{"compound": "clean (110) surface of molybdenum", "system": "band of the symmetric Mo-O stretch of O bonded to C and two Mo (mixed with the Mo-C stretch of C bonded to Co, three Mo and O; one mode per cell) at the reacting site after the step CoCp(CO)2 → Co(C5H5)(CO)* + CO*, 1.1 nm² cell", "method": "DFT-PBEsol", "remark": "such values missed their lab check in r2SCAN+rVV10; the product may have lower forms", "ν̃_harm [cm-1]": 354}